{"formula": "near-interface N dangling bond with mixed back bonds (two Si, one Al) for Si3N4 on polar-oriented Al0.25Ga0.75N", "case": "1.2 Å into the amorphous Si3N4 from interface 1, the metal face, (0001), of Al0.25Ga0.75N against Si3N4, total charge 0, reaction: N-H + H′2 → N-H′ + HH′", "xc": "RPBE", "remark": "one path at one site in one model; an end point may not be fully relaxed; the path dips below its end; not checked against measurements", "energy of the final state relative to the neutral passivated site alone and H2 in the gas [eV]": 1.54}